{"compound": "wurtzite gallium nitride", "system": "cadmium-sulfur pair (Cd_Ga–S_N), defect charge +1, electron spin 1/2, point symmetry ~C1", "method": "HSE06", "total cadmium spin population [electrons]": 0.04, "total gallium spin population [electrons]": -0.03, "total nitrogen spin population [electrons]": 0.97, "total sulfur spin population [electrons]": 0.02}